Calculated properties

solid Pb2(hmds)2(OiPr)2, molecular crystal, space group P-1, 1 formula unit per primitive cell | r²SCAN-D4//rev-vdW-DF2 (remark: the same calculation in rev-vdW-DF2 missed its lab check on differences between like compounds; melting and decomposition are ignored; this method overstates metal-organics' vapor pressures, on average over tenfold) | log10 of the vapor pressure in Pa (25 °C) -4.7 | log10 of the vapor pressure in Pa (150 °C) 2.0 | log10 of the vapor pressure in Pa (200 °C) 3.7 | log10 of the vapor pressure in Pa (250 °C) 5.1 | sublimation temperature at a vapor pressure of 1 Torr 425 K
solid Rh(C6H8)(C5H4Me) (C6H8 has SMILES C1=CCCC=C1), molecular crystal, space group P21/c, 4 formula units per primitive cell, hypothetical packing copied from the Ir analogue | r²SCAN+rVV10//rev-vdW-DF2 (remark: the same calculation in rev-vdW-DF2 missed its lab check on differences between like compounds; melting and decomposition are ignored) | log10 of the vapor pressure in Pa (25 °C) -1.0 | log10 of the vapor pressure in Pa (75 °C) 1.5 | log10 of the vapor pressure in Pa (125 °C) 3.4 | sublimation temperature at a vapor pressure of 1 Torr 363 K
solid Hg(S2CNMe2)2, molecular crystal in the C2/c structure, primitive cell of 2 formula units | r²SCAN+rVV10//rev-vdW-DF2 (remark: the same calculation in rev-vdW-DF2 missed its lab check on differences between like compounds; melting and decomposition are ignored; the molecule's bonding changes as it leaves the crystal; a very soft mode may overstate the entropy and pressure) | log10 of the vapor pressure in Pa (25 °C) -10.2 | log10 of the vapor pressure in Pa (175 °C) -0.6 | log10 of the vapor pressure in Pa (225 °C) 1.3 | log10 of the vapor pressure in Pa (275 °C) 2.9 | sublimation temperature at a vapor pressure of 1 Torr 523 K